Calculated properties

Sr16YCo7Nb8O48 [Fm-3m] by r2SCAN+U => shear modulus G 110 GPa, Young's modulus 274 GPa
antimonselite (Sb2Se3) by DFT-r2SCAN => shear modulus G 10 GPa, Young's modulus 26 GPa
CuFeO3 [P-1] by r2SCAN+U+rVV10 => shear modulus G 52 GPa, Young's modulus 132 GPa
ZnAl10O16 [R3m] by DFT-r2SCAN => shear modulus G 116 GPa, Young's modulus 294 GPa
La7Ta3W4O30 [P-1] by r2SCAN+rVV10 => shear modulus G 65 GPa, Young's modulus 166 GPa
Zr2TaB6 [P6/mmm] by DFT-r2SCAN => shear modulus G 230 GPa, Young's modulus 536 GPa
Ta2W4Mo [R-3m] by DFT-r2SCAN => shear modulus G 124 GPa, Young's modulus 324 GPa
Ti4CuN2 [Cmcm] by r2SCAN+rVV10 => shear modulus G 124 GPa, Young's modulus 311 GPa
LaAu6Ga4 [P-6m2] by DFT-r2SCAN => shear modulus G 29 GPa, Young's modulus 79 GPa
La4Pt3Te [Cmcm] by r2SCAN+rVV10 => shear modulus G 26 GPa, Young's modulus 69 GPa
La3Pd7Ge4 [Immm] by DFT-r2SCAN => shear modulus G 37 GPa, Young's modulus 100 GPa
α-ThC2 [C2/c] by r2SCAN+rVV10 => shear modulus G 55 GPa, Young's modulus 144 GPa
CuHg8Zn3Se12 [P1] by r2SCAN+rVV10 => shear modulus G 15 GPa, Young's modulus 41 GPa
LaMg6Sn2 [P4/mmm] by DFT-r2SCAN => shear modulus G 25 GPa, Young's modulus 63 GPa
ScFeCo2 [R-3m] by DFT-r2SCAN => shear modulus G 55 GPa, Young's modulus 147 GPa
YCrB4-type YbAlB4 by DFT-PBEsol => shear modulus G 158 GPa, Young's modulus 366 GPa